{"formula": "WCo5", "sg": "Pm", "xc": "SevenNet-0 (machine-learned potential)", "average volume per atom [Å³/atom]": 11.6}
{"formula": "ZnTi2O (001)", "sg": "Cmcm", "case": "6.2 Å thick", "xc": "r2SCAN meta-GGA", "average nearest-neighbor distance [Å]": 2.162, "height difference between the highest and lowest nuclei in the film [Å]": 4.526, "separation of the closest pair of atoms [Å]": 1.935}
{"formula": "Sn4CuNi", "sg": "P4/mmm", "case": "In dopant on a Sn site (In_{Sn}), 1/16 substitution", "xc": "DFT (PBEsol)", "substitution energy [eV]": -0.09}
{"formula": "HfTa5C6", "sg": "P-3m1", "case": "W substituting for Hf, 1 in 4", "xc": "r2SCAN meta-GGA", "remark": "doubtful", "substitution energy [eV]": 2.79}
{"formula": "WGa3In3O12", "sg": "R3", "case": "neutral Ga vacancy (V_{Ga}), 38 atoms per supercell", "xc": "DD-r2SCANH", "calculated largest energy gap near the Fermi level [eV]": 3.002, "calculated gap between the highest occupied and lowest unoccupied levels [eV]": 3.002, "net spin magnetization integrated over the cell [μB]": 3, "largest on-site spin moment [μB]": 1.023}
{"formula": "Sn2Si5C", "sg": "Pm", "xc": "r2SCAN meta-GGA", "unit cell dimension a [Å]": 6.617, "length of lattice vector b [Å]": 3.852, "cell parameter along the c axis [Å]": 6.826}
{"formula": "ordered Al0.75In0.25Br3", "sg": "C2", "xc": "rev-vdW-DF2", "formation energy from the elements [eV atom⁻¹]": -1.30}
{"formula": "CoAlO4", "sg": "Cmmm", "xc": "HSE06 hybrid DFT", "average volume per atom [Å³/atom]": 8.8}
{"formula": "Al2Co5Ir", "sg": "Amm2", "case": "neutral Co on the Al site (Co_{Al}) (site 1 of 2), 32 atoms per supercell", "xc": "vdW-DF2", "mean density of states in a window of roughly ±0.4 eV centred on EF [states/eV per atom]": 1.323, "spin polarisation of the electronic states near the Fermi level [%]": -50.11, "net spin magnetization integrated over the cell [μB]": 29.49, "largest on-site spin moment [μB]": 1.446}
{"formula": "2H-Si (10-11)", "case": "film thickness: 13.2 Å, termination: H", "xc": "HSE06 hybrid DFT", "centre-to-centre vertical distance between the film's highest and lowest atoms other than hydrogen [Å]": 12.33, "d_min (non-H atoms only) [Å]": 2.318}
{"formula": "MgIn2Po4", "sg": "I-42m", "case": "(101) surface, 5.7 Å film", "xc": "HISS", "remark": "doubtful: it includes the strain energy of another functional's geometry", "surface energy γ [J/m2]": 0.25}
{"formula": "Ti3Ca2O8 (110)", "sg": "C2/m", "case": "15.7 Å thick", "xc": "SevenNet-l3i5+D3(BJ) (machine-learned potential)", "surface energy γ [J/m2]": 1.11}
{"formula": "AuCo4Zr", "sg": "F-43m", "case": "neutral Co on the Au site (Co_{Au}), supercell size: 24 atoms, reference: pure elements", "xc": "WC", "remark": "doubtful: it includes the strain energy of another functional's geometry", "E_form [eV]": 0.86}
{"formula": "NbRu3", "case": "(0001) film, about 9 Å thick, with Pt for the outermost Ru", "xc": "r2SCAN meta-GGA", "E_vac − EF [eV]": 5.20}
{"formula": "Ba2SrAg", "sg": "R3m", "case": "(11-20) surface, 6.8 Å film", "xc": "HISS", "mean density of states in a window of roughly ±0.2 eV centred on EF [states/eV per atom]": 1.146}
{"formula": "W2AgCuAl8", "sg": "P312", "case": "Ta substituting for W (next to 9 Al and 3 Cu), 1 in 6", "xc": "DFT (PBEsol)", "substitution energy [eV]": -0.21}